## amorphous Ni-Si-B (34 at.% Si and 12 at.% B, balance Ni)
DFT (r2SCAN) results
remark: a learned potential made the glass
mass density (ρ): 6.55 g/cc